compound & symmetry & case & theory & remark & result \\
\hline
bromine at the Σ5 (310)[001] symmetric tilt grain boundary in bcc molybdenum & - & one solute atom per 0.78 nm² & GGA-PBEsol & the same calculation in r2SCAN missed its lab check & energy change on moving the solute from a substitutional site in bulk Mo to the most stable segregation site -1.25 eV \\
RhSi & Pnma & P trapped at a vacancy of Si, P next to 6 Rh and 2 Si, including the vacancy's formation, P taken from P2 gas, removed Si referred to the pure element & r2SCAN+rVV10 on rescaled r2SCAN geometries & not checked against measurements & heat of solution without zero-point correction -0.95 eV; E$_{sol}$ incl. r2SCAN ZPE -0.92 eV \\
amorphous InGaZnO$_4$ with 6.9 OH/nm² & - & band of the symmetric Si-O stretch of O bonded to C and Si (mixed with the O-C stretch of CH2 bonded to C and O; Ga-O stretch of O bonded to Ga and Si; one mode per cell) at the reacting site after the step O-H* + Si(OEt)4 → O-Si(OEt)3* + EtOH, 1.2 nm² cell & GGA-PBEsol & not checked against measurements; one small patch, and a learned potential made the glass; the product may have lower forms; rough, from few k-points & infrared intensity per cell, sum of the two in-plane polarizations 55 km/mol \\
AlCu$_3$ & Pmmn & free-standing (001) slab, 0.45 nm thick,, with the a axis shorter than b, 4 atomic layers, both faces Al/Cu-terminated and cut 0.77 Å above the next Cu layer & RPBE on rescaled r2SCAN geometries & not checked against measurements & per-atom excess energy E$_{exc}$ vs. bulk (0 K) 0.393 eV per atom; excess energy normalized by the nominal surface area at 0 K 1.12 J m⁻² \\
the reaction CH3O* → CH3* + O* on Si-terminated Mo5Si3(110) & - & - & optB88-vdW//rev-vdW-DF2 & the same calculation in rev-vdW-DF2 missed its lab check & activation energy from the adsorbed reactant 1.27 eV \\
alpha-quartz silica & P3$_2$21 & substitutional tin on the silicon site adjacent to substitutional sulfur on the oxygen site, charge +1, spin 1/2, about C1 symmetry, nucleus: O with 2 Si at 1.61 to 1.62 Å, 2.99 Å from the atom with the most spin & HSE & - & ¹⁷O A$_{iso}$ -5.68 MHz; ¹⁷O anisotropic HFCC A$_{aniso}$ (A∥ = A$_{iso}$ + 2A_aniso) -2.64 MHz; ¹⁷O quadrupole coupling constant -5.41 MHz; quadrupole asymmetry parameter 0.21; spin density integrated over the atom's Voronoi cell 0.015 electrons; s-orbital spin population in the atom's PAW sphere 0.001 electrons \\
otherwise H-covered Si(110) & - & band of the Si-H stretch of SiH bonded to three Si (2 modes per cell) at the reacting site after the step SnH4(g) → SnH3* + H* (at two bonded surface atoms (bare Si and bare Si)), 1.3 nm² cell & GGA-PBEsol & not checked against measurements; the product may have lower forms & IR band intensity per simulation cell (electric field along the surface normal) 11 km/mol \\
N_O close to the SiO$_2$–Si$_3$N$_4$ interface & - & 1.4 Å into the amorphous SiO2 from interface 2, at a site bonded to 2 Si & HISS & one site in one model; shallow levels aren't counted & energetically favored charge state with the Fermi level at the top of the valence band of amorphous Si$_3$N$_4$ 1 e; stable charge state with the Fermi level at the conduction band minimum of a-Si$_3$N$_4$ -1 e \\
clean Si$_{0.5}$Ge$_{0.5}$(100)-p(2×2) with asymmetric dimers after uptake of 4.9 HF/nm² & - & removal of one surface atom as GeF4(g), 1.23 nm² cell & HSE06//r2SCAN+rVV10 & not checked against measurements; a rebuilt layer, which a real surface needn't reach; an upper bound; one random arrangement of the alloy & lowest removal energy found among the sites, with any ligands supplied by the surface 6.64 eV \\
a-InGaZnO (In:Ga:Zn = 2:1:2) & - & O atom (bonded to 2 In, 1 Ga and 1 Zn; 2.88 Å from the defect) at an O vacancy (charge +2; the missing O was bonded to 2 In, 1 Ga and 1 Zn; nearest metals Ga at 1.6 Å, Zn at 1.9 Å, In at 2.5 Å, In at 2.7 Å and In at 3.3 Å) & LAK on r2SCAN geometries & such values missed their lab check; a learned potential made the glass; includes a lasting rearrangement of the glass & oxygen-17 quadrupolar coupling C_Q -3.05 MHz \\
monoclinic zirconia & - & substitutional technetium on the zirconium site, net spin 2 μB at charge +1 and 3 μB at charge 0 & HISS & the host also self-traps holes; such values missed their lab check & luminescence band width at 0 K for capture of a hole by the defect with charge 0 0.46 eV \\
F-43m GaAs host with aluminum incorporated at 3.12% of the gallium lattice positions (6.9×10²⁰ cm⁻³) & - & periodic array of neutral dopants, at the undoped r2SCAN lattice, site symmetry -43m & r²SCAN & not checked against measurements & mean nearest-neighbour distance of aluminum 2.452 Å; off-centre displacement of aluminum 0.00 Å; average first-shell distance around the replaced atom in the undoped lattice 2.454 Å \\